## Sc3BPb (Pm-3m), +3% shear strain between [110] and [001]
LDA results
density of states N(E) averaged over approximately EF ± 0.2 eV: 0.281 states/eV per atom
total energy per atom referenced to zero strain: 3.507 meV/atom
shear stress τ: 1.956 GPa

## Ge3 Ni1 Pd5 (Amm2), +2.4% [010] uniaxial strain
revTPSS results
density of states N(E) averaged over approximately EF ± 0.2 eV: 0.233 states/eV per atom

## Ca1 Mg1 Sn2 (P4/mmm)
PBEsol results
density of states N(E) averaged over approximately EF ± 0.2 eV: 0.431 states/eV per atom

## V3BiSb (R-3m), -0.5% biaxial strain in the (0001) plane
PBEsol results
density of states N(E) averaged over approximately EF ± 0.2 eV: 1.044 states/eV per atom
total energy per atom referenced to zero strain: 0.569 meV/atom
average in-plane stress (σxx + σyy)/2 (tensile > 0): -1.143 GPa

## Co4 Ni1 Rh2 (Imm2)
optB86b-vdW results
density of states N(E) averaged over approximately EF ± 0.2 eV: 1.384 states/eV per atom
spin polarisation near the Fermi level: -31.93 %
largest atomic spin magnetic moment: 1.744 Bohr magnetons

## Al2 Cu1 Ni1 (P4/mmm), biaxially strained by +1.2% in the (001) plane
PBEsol results
density of states N(E) averaged over approximately EF ± 0.2 eV: 0.250 states/eV per atom
avg. Fermi velocity vF: 8.695 10⁵ m/s
total energy per atom referenced to zero strain: 1.454 meV/atom

## Ta3NbC4 (C2/m), +0.8% uniaxial strain along [010]
WC results
density of states N(E) averaged over approximately EF ± 0.2 eV: 0.341 states/eV per atom

## hexagonal close-packed ruthenium, at 2 GPa
LDA results
density of states N(E) averaged over approximately EF ± 0.2 eV: 0.757 states/eV per atom
avg. Fermi velocity vF: 7.086 10⁵ m/s

## tungsten disulfide (P4_2/mnm)
PBE results
density of states N(E) averaged over approximately EF ± 0.2 eV: 0.522 states/eV per atom

## Nb1 S1 Se1, nanosheet, with the lattice vectors of MoSSe
rSCAN results
density of states N(E) averaged over approximately EF ± 0.2 eV: 0.863 states/eV per atom

## TiRu2Al (P4/mmm), +2% uniaxial strain along [001]
PBE+SOC results
density of states N(E) averaged over approximately EF ± 0.2 eV: 0.606 states/eV per atom
avg. Fermi velocity vF: 3.851 10⁵ m/s

## ordered W0.5Mo0.5PBr (P-6m2)
optB88-vdW results
density of states N(E) averaged over approximately EF ± 0.2 eV: 1.004 states/eV per atom

## ordered Hf0.4Ti0.6N (R-3m), biaxially strained by +1% in the (0001) plane
r²SCAN results
density of states N(E) averaged over approximately EF ± 0.2 eV: 0.397 states/eV per atom

## NbMo (Cmmm)
PBE results
density of states N(E) averaged over approximately EF ± 0.2 eV: 0.640 states/eV per atom
avg. Fermi velocity vF: 7.491 10⁵ m/s

## ordered HgS0.75Se0.25 (C2/m)
r²SCAN results
density of states N(E) averaged over approximately EF ± 0.2 eV: 0.395 states/eV per atom

## CaPd2As2 (I4/mmm)
PBE results
density of states N(E) averaged over approximately EF ± 0.2 eV: 0.384 states/eV per atom
direction-averaged Drude plasma frequency: 4.821 eV
ab-plane unscreened plasma frequency: 4.236 eV
c-axis Drude plasma frequency: 5.818 eV
⟨ρλ⟩ (orientational average): 14.62 10⁻¹⁶ Ω m²
basal-plane resistivity scaling figure of merit (ρ0λ): 18.13 10⁻¹⁶ Ω m²

## Ni1 Pt2 Si4 Ti1 (Pm), biaxially strained by -2% in the (010) plane
PBE results
density of states N(E) averaged over approximately EF ± 0.2 eV: 0.544 states/eV per atom
total energy per atom referenced to zero strain: 6.886 meV/atom
average in-plane stress (σxx + σyy)/2 (tensile > 0): -3.902 GPa

## Lu1 O6 Se1 Ti1 (P312), at 4 GPa
r²SCAN results
remark: doubtful: the average over energy may be far from the value at the Fermi level itself, and can even change the other way
density of states N(E) averaged over approximately EF ± 0.2 eV: 0.481 states/eV per atom

## PbSi2CGe2 (P3m1), on the lattice of HfSi2CGe2
r²SCAN results
density of states N(E) averaged over approximately EF ± 0.2 eV: 0.246 states/eV per atom

## NaCl-type indium monotelluride, biaxially strained by +1% in the (001) plane
r²SCAN results
density of states N(E) averaged over approximately EF ± 0.2 eV: 0.474 states/eV per atom
total energy per atom referenced to zero strain: 1.226 meV/atom
average in-plane stress (σxx + σyy)/2 (tensile > 0): 0.636 GPa

## Mo1 O4 Ta1, nanosheet
RPBE results
density of states N(E) averaged over approximately EF ± 0.2 eV: 0.296 states/eV per atom

## CdI2-type titanium ditelluride, +2.4% [1-100] uniaxial strain
revPBE results
density of states N(E) averaged over approximately EF ± 0.2 eV: 0.470 states/eV per atom
avg. Fermi velocity vF: 4.407 10⁵ m/s

## Cr1 I1 P1 (P-6m2)
RPBE results
density of states N(E) averaged over approximately EF ± 0.2 eV: 0.708 states/eV per atom
spin polarisation near the Fermi level: 59.11 %
largest atomic spin magnetic moment: 3.396 Bohr magnetons

## Ge1 Pb2 Sn2 (R3m)
TPSS results
density of states N(E) averaged over approximately EF ± 0.2 eV: 0.202 states/eV per atom